Simulation summary

With B2GP-PLYP-D3(BJ)//ωB97X-D3(BJ), we obtain for the dissociative attachment process e + Rh(O)H2 → O⁻ + RhH2 in the gas phase (remark: not checked against measurements) a thermochemical threshold at 0 K of 1.99 eV.

Calculations on the gas-phase dissociative ionization e⁻ + Hf(MeCp)(NMe2) → Hf(MeCp)⁺ + NMe2 + 2 e⁻ with B2GP-PLYP-D3(BJ)//ωB97X-D3(BJ) (remark: not checked against measurements; a ground state's spin is unsure) yield a thermochemical threshold at 0 K of 9.80 eV.

With B2GP-PLYP-D3(BJ)//ωB97X-D3(BJ), we obtain for the gas-phase ion-pair formation e⁻ + NbCl4(NCO) → NbCl4⁺ + NCO⁻ + e⁻ (remark: not checked against measurements) a thermochemical threshold at 0 K of 7.47 eV.

With ωB97M-V//ωB97X-D3(BJ), we obtain for the gas-phase dissociative electron attachment e⁻ + MeN=CH2 → CH2NCH2⁻ + H (parent molecule: N-methylmethanimine) (remark: not checked against measurements) a thermochemical threshold at 0 K of 3.14 eV.

Calculations on dissociative electron ionisation of an isolated FeF2(CO)4 molecule into FeF(CO)4⁺, atomic fluorine and 2 outgoing electrons with B2GP-PLYP-D3(BJ)//ωB97X-D3(BJ) (remark: not checked against measurements; a ground state's spin is unsure) yield a thermochemical threshold at 0 K of 11.03 eV.

Calculations on the gas-phase dissociative electron attachment e⁻ + CCl2I2 → CCl2I + I⁻ with CCSD(T)//ωB97X-D3(BJ) (remark: not checked against measurements) yield a thermochemical threshold at 0 K of -1.33 eV.

Calculations on the gas-phase ion-pair formation e⁻ + SnMe(OH) → SnMe⁺ + OH⁻ + e⁻ with ωB97M-V//ωB97X-D3(BJ) (remark: not checked against measurements) yield a thermochemical threshold at 0 K of 8.93 eV.

Calculations on the dissociative attachment process e + COBr → O⁻ + CBr in the gas phase with CCSD(T)//ωB97X-D3(BJ) (remark: not checked against measurements) yield a thermochemical threshold at 0 K of 6.12 eV.

With B2GP-PLYP-D3(BJ)//ωB97X-D3(BJ), we obtain for the gas-phase dissociative electron attachment e⁻ + PO2F → PO2⁻ + F (remark: not checked against measurements) a thermochemical threshold at 0 K of 1.74 eV.

With CCSD(T)//ωB97X-D3(BJ), we obtain for the formation of the CF2I⁺/Cl⁻ ion pair in electron collisions with free CF2ClI molecules (remark: not checked against measurements) a thermochemical threshold at 0 K of 7.91 eV.

With r²SCAN-D4//ωB97X-D3(BJ), we obtain for the electron-attachment-induced fragmentation of vapor-phase IrOF2 into IrOF⁻ and neutral F (remark: not checked against measurements) a thermochemical threshold at 0 K of 1.16 eV.

With r²SCAN-D4//ωB97X-D3(BJ), we obtain for the gas-phase dissociative ionization e⁻ + SnCl3(NEtMe) → SnCl3⁺ + NEtMe + 2 e⁻ (remark: not checked against measurements) a thermochemical threshold at 0 K of 10.96 eV.

With B2GP-PLYP-D3(BJ)//ωB97X-D3(BJ), we obtain for dissociative electron attachment to gas-phase SnCl4(OH2) producing SnCl4⁻ and H2O (remark: not checked against measurements) a thermochemical threshold at 0 K of -2.21 eV.

Calculations on the gas-phase dissociative electron attachment e⁻ + AlMe2(NiPr2) → AlMe2⁻ + NiPr2 with B2GP-PLYP-D3(BJ)//ωB97X-D3(BJ) (remark: not checked against measurements) yield a thermochemical threshold at 0 K of 3.19 eV.

With PBE0-D3(BJ)//ωB97X-D3(BJ), we obtain for the gas-phase dissociative electron attachment e⁻ + B(SH)2 → B(SH) + SH⁻ (remark: not checked against measurements) a thermochemical threshold at 0 K of 1.57 eV.

With PBE0-D3(BJ)//ωB97X-D3(BJ), we obtain for dissociative electron ionisation of an isolated IrH(CO)2 molecule into Ir(CO)2⁺, atomic hydrogen and 2 outgoing electrons (remark: not checked against measurements; a ground state's spin is unsure) a thermochemical threshold at 0 K of 11.21 eV.

With CCSD(T)//ωB97X-D3(BJ), we obtain for the gas-phase dissociative electron attachment e⁻ + ZnH(SiMe3) → ZnH⁻ + SiMe3 (remark: not checked against measurements) a thermochemical threshold at 0 K of 2.16 eV.

Calculations on the AlCl2 + H⁺ + 2e⁻ channel in the electron ionization of gas-phase AlHCl2 with CCSD(T)//ωB97X-D3(BJ) (remark: not checked against measurements) yield a thermochemical threshold at 0 K of 17.19 eV.

Calculations on the formation of the ZnCl(OH2)⁺/Cl⁻ ion pair in electron collisions with free ZnCl2(OH2) molecules with ωB97M-V//ωB97X-D3(BJ) (remark: not checked against measurements) yield a thermochemical threshold at 0 K of 7.71 eV.

Calculations on dissociative electron attachment to gas-phase AlH(SiH3) producing AlH⁻ and SiH3 with CCSD(T)//ωB97X-D3(BJ) (remark: not checked against measurements) yield a thermochemical threshold at 0 K of 1.29 eV.

Calculations on the gas-phase dissociative ionization e⁻ + Si(tBu)Cl3 → SiCl3⁺ + tBu + 2 e⁻ with PBE0-D3(BJ)//ωB97X-D3(BJ) (remark: not checked against measurements) yield a thermochemical threshold at 0 K of 11.39 eV.

With r²SCAN-D4//ωB97X-D3(BJ), we obtain for the COCl2 + Cl⁺ + 2e⁻ channel in the electron ionization of gas-phase CCl3O (parent molecule: trichloromethoxy radical) (remark: not checked against measurements) a thermochemical threshold at 0 K of 12.56 eV.

Calculations on the gas-phase dissociative ionization e⁻ + C2F3I → CF2CI⁺ + F + 2 e⁻ (parent molecule: trifluoroiodoethylene) with PBE0-D3(BJ)//ωB97X-D3(BJ) yield a thermochemical threshold at 0 K of 13.69 eV.

With B2GP-PLYP-D3(BJ)//ωB97X-D3(BJ), we obtain for dissociative electron ionisation of an isolated LuH3 molecule into LuH2⁺, atomic hydrogen and 2 outgoing electrons (remark: not checked against measurements) a thermochemical threshold at 0 K of 9.35 eV.

Calculations on the electron-attachment-induced fragmentation of vapor-phase ZrOF2 into ZrOF⁻ and neutral F with CCSD(T)//ωB97X-D3(BJ) (remark: not checked against measurements) yield a thermochemical threshold at 0 K of 4.81 eV.

Calculations on the gas-phase dissociative ionization e⁻ + SnMeCl2 → SnMeCl⁺ + Cl + 2 e⁻ with B2GP-PLYP-D3(BJ)//ωB97X-D3(BJ) (remark: not checked against measurements) yield a thermochemical threshold at 0 K of 10.96 eV.

Calculations on the gas-phase ion-pair formation e⁻ + Ti(NMe2)2(OH)2 → Ti(NMe2)2(OH)⁺ + OH⁻ + e⁻ with ωB97M-V//ωB97X-D3(BJ) (remark: not checked against measurements) yield a thermochemical threshold at 0 K of 9.13 eV.

With CCSD(T)//ωB97X-D3(BJ), we obtain for the gas-phase dissociative electron attachment e⁻ + isoprene → CH2CHC(CH2)2⁻ + H (parent molecule: 2-methyl-1,3-butadiene) (remark: not checked against measurements) a thermochemical threshold at 0 K of 3.19 eV.

With B2GP-PLYP-D3(BJ)//ωB97X-D3(BJ), we obtain for the gas-phase dissociative electron attachment e⁻ + CCl3Br → CCl3 + Br⁻ (remark: not checked against measurements) a thermochemical threshold at 0 K of -1.05 eV.

With r²SCAN-D4//ωB97X-D3(BJ), we obtain for the gas-phase dissociative ionization e⁻ + NiMe2 → NiMe⁺ + CH3 + 2 e⁻ (remark: not checked against measurements; a ground state's spin is unsure) a thermochemical threshold at 0 K of 9.91 eV.

With r²SCAN-D4//ωB97X-D3(BJ), we obtain for the dissociative attachment process e + RuO2F2 → F⁻ + RuO2F in the gas phase (remark: not checked against measurements) a thermochemical threshold at 0 K of 0.08 eV.

With ωB97M-V//ωB97X-D3(BJ), we obtain for the Sn(CF3) + H⁺ + 2e⁻ channel in the electron ionization of gas-phase SnH(CF3) (remark: not checked against measurements) a thermochemical threshold at 0 K of 16.04 eV.